Calculated properties

delafossite AlCuO₂ (No. 166), -2.4% biaxial strain in the (0001) plane
functional: DFT (PBE)
strain normal to the (0001) plane: 0.735 %

SnBi4Te7 (P-3m1), +2.4% biaxial strain in the (0001) plane
functional: rev-vdW-DF2
strain normal to the (0001) plane: -2.701 %

rhombohedral Al₇As₄Sb₃ (No. 160), -1.5% biaxial strain in the (0001) plane
functional: DFT (PBE)
strain normal to the (0001) plane: 0.764 %

trigonal Se₄SnV (No. 156), -3% biaxial strain in the (0001) plane
functional: PBE+D3(BJ)
strain normal to the (0001) plane: 3.293 %

hexagonal BaO₁₈W₆ (No. 183), -1.5% biaxial strain in the (0001) plane
functional: DFT (PBEsol)
strain normal to the (0001) plane: 0.168 %

InAlZnO4 (R3m), +2% biaxial strain in the (0001) plane
functional: DFT (PBE)
strain normal to the (0001) plane: -1.746 %

hexagonal MoS₄V (No. 187), -1.2% biaxial strain in the (0001) plane
functional: PBE+D3(BJ)
strain normal to the (0001) plane: 0.379 %

hexagonal Al₃C₅Hf₃ (No. 194), +1% biaxial strain in the (0001) plane
functional: DFT (r2SCAN)
strain normal to the (0001) plane: -0.473 %

NiAs-type MoN (No. 194), +2.25% biaxial strain in the (0001) plane
functional: DFT (PBEsol)
strain normal to the (0001) plane: -1.260 %

Hf2SSe3 (P-3m1), -1% biaxial strain in the (0001) plane
functional: PBE+D3(BJ)
strain normal to the (0001) plane: 0.381 %

trigonal CdGa₂O₆Sn (No. 164), +2% biaxial strain in the (0001) plane
functional: PBE+D3(BJ)
strain normal to the (0001) plane: -5.204 %

trigonal Ge₃PbSi₂ (No. 156), +2.25% biaxial strain in the (0001) plane
functional: DFT (PBE)
strain normal to the (0001) plane: -1.260 %

ZnSiN2 (R3m), -2% biaxial strain in the (0001) plane
functional: DFT (PBE)
strain normal to the (0001) plane: 0.964 %

rhombohedral Ag₂Cl₆Re (No. 148), -1.6% biaxial strain in the (0001) plane
functional: rev-vdW-DF2
strain normal to the (0001) plane: 1.587 %

rhombohedral BiSbTe₃ (No. 160), -0.75% biaxial strain in the (0001) plane
functional: PBE+D3(BJ)
strain normal to the (0001) plane: 0.825 %

Hf4ZrN5 (R-3m), -1.5% biaxial strain in the (0001) plane
functional: DFT (PBEsol)
strain normal to the (0001) plane: 1.359 %